First-principles data

Calculations on TiCo6Ge6 [P6/mmm] with r2SCAN yield a bulk modulus B of 191 GPa.